layered LiRhO2(11-20) surface, 6.1 Å thick film; MACE-MPA-0 (machine-learned potential); surface energy: 1.53 J/m2
NbAl8 (space group R3m), far pair; LDA; density of states within about 0.4 eV of the Fermi level: 0.448 states/eV per atom